| Formula | Space group | Functional | Calculated band gap (including any spin-orbit correction) minus the self-trapped electron level depth [eV] |
|---|---|---|---|
| dibismuth trimolybdenum dodecaoxide | Pba2, #32 | derived from HSE06, and from the study of self-trapping (r2SCAN, with the carrier's self-interaction removed), with any spin-orbit correction | 2.01 |